Bi2Sb2SeTe5 (space group Pm) by SevenNet-l3i5+D3(BJ) (machine-learned potential) => lowest zone-centre optic mode frequency (negative when imaginary) 38.97 cm⁻¹
FeCuOSe (space group P3m1) by PET-OMat-S (machine-learned potential) (remark: not the ground state) => lowest zone-centre optic mode frequency (negative when imaginary) 46.92 cm⁻¹
Ni6Pt (space group C2/m) by MEAM (force field) => lowest zone-centre optic mode frequency (negative when imaginary) 105.4 cm⁻¹
In4Se3S (space group Pm) by PBE+D3(BJ) => lowest zone-centre optic mode frequency (negative when imaginary) 38.94 cm⁻¹
Mg5Zn2O7 (space group C2/m) by MACE-MPA-0 (machine-learned potential) => lowest zone-centre optic mode frequency (negative when imaginary) 140.2 cm⁻¹
Sn2AuLi (space group P-3m1) by PET-OMAD-S (machine-learned potential) => lowest zone-centre optic mode frequency (negative when imaginary) 100.2 cm⁻¹
GaAl3N3P (space group P3m1) by PBE => lowest zone-centre optic mode frequency (negative when imaginary) 100.6 cm⁻¹
Ag2In3 (space group P-3m1) by PBEsol => lowest zone-centre optic mode frequency (negative when imaginary) 51.60 cm⁻¹
Hf2SnS6 (space group C2/m) by SevenNet-l3i5+D3(BJ) (machine-learned potential) => lowest zone-centre optic mode frequency (negative when imaginary) 53.02 cm⁻¹
Sn2GeSeTe2 (space group P3m1) by PBEsol => lowest zone-centre optic mode frequency (negative when imaginary) 47.96 cm⁻¹
ZnCo3Si5 (space group P3m1) by SevenNet-0 (machine-learned potential) => lowest zone-centre optic mode frequency (negative when imaginary) 47.13 cm⁻¹
Pd2Pt3 (space group C2/m) by EAM (force field) => lowest zone-centre optic mode frequency (negative when imaginary) 102.0 cm⁻¹
RuNiSi4 (space group P4/mmm) by PBEsol => lowest zone-centre optic mode frequency (negative when imaginary) 130.6 cm⁻¹
La2KRbTe4 (space group C2/m) by PBE => lowest zone-centre optic mode frequency (negative when imaginary) 51.79 cm⁻¹
PbCdSe2 (space group Pmn21) by PET-OMat-S (machine-learned potential) => lowest zone-centre optic mode frequency (negative when imaginary) 27.33 cm⁻¹
Ga2AlAs2Sb (space group P3m1) by PET-OMat-S (machine-learned potential) => lowest zone-centre optic mode frequency (negative when imaginary) 46.35 cm⁻¹
Sn4S5Se3 (space group Pm) by PET-OMAD-S+D3(BJ) (machine-learned potential) => lowest zone-centre optic mode frequency (negative when imaginary) 43.14 cm⁻¹
MgSbSe3 (space group R-3) by PET-MAD-S 1.6+D3(BJ) (machine-learned potential) => lowest zone-centre optic mode frequency (negative when imaginary) 61.16 cm⁻¹
Bi2Sb2Se3Te3 (space group Cm) by SevenNet-l3i5+D3(BJ) (machine-learned potential) => lowest zone-centre optic mode frequency (negative when imaginary) 35.37 cm⁻¹
GeSi3C3Sn (space group P3m1) by PET-OMat-S (machine-learned potential) => lowest zone-centre optic mode frequency (negative when imaginary) 86.86 cm⁻¹
Al2NiCo (space group Cmcm) by EAM (force field) => lowest zone-centre optic mode frequency (negative when imaginary) 144.4 cm⁻¹
Bi4AsTe4I (space group C2/m) by SevenNet-0 (machine-learned potential) => lowest zone-centre optic mode frequency (negative when imaginary) 11.73 cm⁻¹
ZnNiMn2 (space group P4/mmm) by PBE => lowest zone-centre optic mode frequency (negative when imaginary) 153.7 cm⁻¹
MgTaNbO6 (space group P42nm) by MACE-MPA-0+D3(BJ) (machine-learned potential) => lowest zone-centre optic mode frequency (negative when imaginary) -44.92 cm⁻¹
CoRh (space group Amm2) by MACE-MPA-0 (machine-learned potential) => lowest zone-centre optic mode frequency (negative when imaginary) 128.4 cm⁻¹
WMoSi4 (space group C2/m) by PET-OMAD-S (machine-learned potential) => lowest zone-centre optic mode frequency (negative when imaginary) 112.0 cm⁻¹
Ni3PtFe2 (space group P4/mmm) by PBEsol => lowest zone-centre optic mode frequency (negative when imaginary) 84.92 cm⁻¹
VTiO4 (space group I-4m2) by SevenNet-l3i5 (machine-learned potential) => lowest zone-centre optic mode frequency (negative when imaginary) 19.80 cm⁻¹
SnNiCu2 (space group P21/m) by SevenNet-0 (machine-learned potential) => lowest zone-centre optic mode frequency (negative when imaginary) 67.64 cm⁻¹
PbMgSSe (space group R3m) by PET-MAD-S 1.6 (machine-learned potential) => lowest zone-centre optic mode frequency (negative when imaginary) 68.65 cm⁻¹
MoCrO5S (space group Pm) by PET-OMat-S+D3(BJ) (machine-learned potential) => lowest zone-centre optic mode frequency (negative when imaginary) 44.32 cm⁻¹
NbScC2 (space group R-3m) by SevenNet-l3i5 (machine-learned potential) => lowest zone-centre optic mode frequency (negative when imaginary) 165.7 cm⁻¹